First-principles data

When La₂YCu₃O₆ in C2/m, #12 is calculated with PBEsol, the εs is 12.3. When CuAl₂Se₃I in Cm, #8 (at 8 gigapascals) is calculated with r2SCAN, the εs is 7.9.